Calculated properties

stannite-type Cu$_2$SiTe$_4$Zn was studied in r2SCAN+rVV10, where its shear modulus equals 28.0 GPa, its Young's modulus equals 72.6 GPa, its Poisson ratio equals 0.30, its density equals 5.80 g/cm³, its hydrostatic bulk modulus equals 59.8 GPa and its universal anisotropy index equals 0.72. Experimentally, it has a density of 5.77 g/cm³ (stannite, 300 K, X-ray).
CuNi$_2$O$_8$P$_2$ (P$\bar{1}$) was studied in r2SCAN+U, where its shear modulus equals 49.3 GPa, its Young's modulus equals 128 GPa, its Poisson ratio equals 0.30, its density equals 4.33 g/cm³, its hydrostatic bulk modulus equals 102 GPa and its universal anisotropy index equals 0.79.
Within DFT (r2SCAN), Ga$_3$Pd$_2$ (P$\bar{3}$m1) is found to have a shear modulus of 44.2 GPa, a Young's modulus of 118 GPa, a Poisson ratio of 0.33, a density of 8.64 g/cm³, a hydrostatic bulk modulus of 118 GPa and a universal anisotropy index of 0.28.
Sc2FeSnSi (C2/m) was studied in DFT (r2SCAN), where its shear modulus equals 56.5 GPa, its Young's modulus equals 141 GPa, its Poisson ratio equals 0.25, its density equals 5.22 g/cm³, its hydrostatic bulk modulus equals 93.0 GPa and its universal anisotropy index equals 0.07.
As$_2$CaLaPt$_2$ (P$\bar{3}$m1) was studied in DFT (r2SCAN), where its shear modulus equals 39.7 GPa, its Young's modulus equals 105 GPa, its Poisson ratio equals 0.32, its density equals 9.05 g/cm³, its hydrostatic bulk modulus equals 87.7 GPa and its universal anisotropy index equals 0.71.
Within DFT (r2SCAN), BaZrN2 (P4/nmm) is found to have a shear modulus of 42.6 GPa, a Young's modulus of 113 GPa, a Poisson ratio of 0.33, a density of 5.83 g/cm³, a hydrostatic bulk modulus of 106 GPa and a universal anisotropy index of 1.5.
Within DFT (r2SCAN), Mn13Fe2 (P-1) is found to have a shear modulus of 60.5 GPa, a Young's modulus of 146 GPa, a Poisson ratio of 0.21, a density of 6.48 g/cm³, a hydrostatic bulk modulus of 84.4 GPa and a universal anisotropy index of 1.9.
C$_7$H$_7$NO$_3$ (P$\bar{1}$) was studied in r2SCAN+rVV10, where its shear modulus equals 7.7 GPa, its Young's modulus equals 20.2 GPa, its Poisson ratio equals 0.31, its density equals 1.62 g/cm³, its hydrostatic bulk modulus equals 15.1 GPa and its universal anisotropy index equals 6.2.
OsSbTe (P2$_1$/c) was studied in DFT (r2SCAN), where its shear modulus equals 89.9 GPa, its Young's modulus equals 220 GPa, its Poisson ratio equals 0.22, its density equals 10.8 g/cm³, its hydrostatic bulk modulus equals 131 GPa and its universal anisotropy index equals 0.36. Measurements on OsSbTe (P21/c) find a density of 10.96 g/cm³ (arsenopyrite type, 298 K, X-ray density).
Within DFT (r2SCAN), Pd3Bi4 (C2/m) is found to have a shear modulus of 21.9 GPa, a Young's modulus of 60.5 GPa, a Poisson ratio of 0.38, a density of 11.6 g/cm³, a hydrostatic bulk modulus of 84.0 GPa and a universal anisotropy index of 0.89.
Within DFT (r2SCAN), In$_2$Mg$_9$Zn (P4/mmm) is found to have a shear modulus of 23.1 GPa, a Young's modulus of 59.2 GPa, a Poisson ratio of 0.28, a density of 3.33 g/cm³, a hydrostatic bulk modulus of 45.4 GPa and a universal anisotropy index of 0.13.
Within DFT (r2SCAN), Cu$_3$HfTi (P4/nmm) is found to have a shear modulus of 62.8 GPa, a Young's modulus of 165 GPa, a Poisson ratio of 0.31, a density of 9.50 g/cm³, a hydrostatic bulk modulus of 146 GPa and a universal anisotropy index of 1.2.
Within DFT (r2SCAN), Ba2MgAgAu (P4/nmm) is found to have a shear modulus of 11.0 GPa, a Young's modulus of 28.7 GPa, a Poisson ratio of 0.31, a density of 5.76 g/cm³, a hydrostatic bulk modulus of 24.6 GPa and a universal anisotropy index of 0.15.
Within DFT (r2SCAN), GaLaRh (P$\bar{6}$2m) is found to have a shear modulus of 22.2 GPa, a Young's modulus of 61.8 GPa, a Poisson ratio of 0.39, a density of 8.32 g/cm³, a hydrostatic bulk modulus of 88.6 GPa and a universal anisotropy index of 1.5.
Within DFT (r2SCAN), Cu$_6$Si$_2$Y (P4/mmm) is found to have a shear modulus of 61.3 GPa, a Young's modulus of 160 GPa, a Poisson ratio of 0.30, a density of 7.04 g/cm³, a hydrostatic bulk modulus of 135 GPa and a universal anisotropy index of 1.2.
BaTiO3 (P21/m) was studied in DFT (r2SCAN), where its shear modulus equals 22.9 GPa, its Young's modulus equals 60.4 GPa, its Poisson ratio equals 0.32, its density equals 4.03 g/cm³, its hydrostatic bulk modulus equals 54.3 GPa and its universal anisotropy index equals 2.1. Experimentally, BaTiO3 (P4mm) has a Young's modulus of 110 GPa (ceramic, poled), a Poisson's ratio of 0.325 (298 K) and a bulk modulus of 162 GPa. Experimentally, BaTiO3 (phase not stated) has a density of 6.011 g/cm³ (annealed commercial powder, X-ray diffraction). Experimentally, BaTiO3 (tetragonal, P4mm) has a shear modulus of 67 GPa (polycrystal, 293 K).
Within DFT (r2SCAN), FeGe$_4$P$_4$ (P1) is found to have a shear modulus of 85.5 GPa, a Young's modulus of 201 GPa, a Poisson ratio of 0.18, a density of 5.01 g/cm³, a hydrostatic bulk modulus of 103 GPa and a universal anisotropy index of 0.34.
PSc$_3$ (Pnma) was studied in DFT (r2SCAN), where its shear modulus equals 51.4 GPa, its Young's modulus equals 126 GPa, its Poisson ratio equals 0.23, its density equals 3.34 g/cm³, its hydrostatic bulk modulus equals 76.2 GPa and its universal anisotropy index equals 0.57.
Within DFT (r2SCAN), Al$_3$CuGe$_2$Tb$_3$ (P$\bar{6}$2m) is found to have a shear modulus of 56.5 GPa, a Young's modulus of 140 GPa, a Poisson ratio of 0.24, a density of 7.19 g/cm³, a hydrostatic bulk modulus of 89.6 GPa and a universal anisotropy index of 0.70.
Nb3VIr4 (P2/m) was studied in DFT (r2SCAN), where its shear modulus equals 112 GPa, its Young's modulus equals 294 GPa, its Poisson ratio equals 0.32, its density equals 14.8 g/cm³, its hydrostatic bulk modulus equals 270 GPa and its universal anisotropy index equals 0.79.
CaGa$_2$SrZn$_2$ (P$\bar{3}$m1) was studied in DFT (r2SCAN), where its shear modulus equals 38.6 GPa, its Young's modulus equals 91.6 GPa, its Poisson ratio equals 0.19, its density equals 4.87 g/cm³, its hydrostatic bulk modulus equals 47.0 GPa and its universal anisotropy index equals 0.51.
AlBa$_3$Ge$_2$In (Imm2) was studied in DFT (r2SCAN), where its shear modulus equals 22.0 GPa, its Young's modulus equals 54.7 GPa, its Poisson ratio equals 0.24, its density equals 4.97 g/cm³, its hydrostatic bulk modulus equals 35.2 GPa and its universal anisotropy index equals 0.52.
As$_4$Cs$_2$SnZn$_3$ (C222) was studied in r2SCAN+rVV10, where its shear modulus equals 19.3 GPa, its Young's modulus equals 48.7 GPa, its Poisson ratio equals 0.26, its density equals 5.49 g/cm³, its hydrostatic bulk modulus equals 32.2 GPa and its universal anisotropy index equals 0.65.
Within DFT (r2SCAN), Ag$_3$Mg$_3$Pd$_2$ (P$\bar{6}$2m) is found to have a shear modulus of 29.7 GPa, a Young's modulus of 80.0 GPa, a Poisson ratio of 0.34, a density of 7.37 g/cm³, a hydrostatic bulk modulus of 84.0 GPa and a universal anisotropy index of 0.13.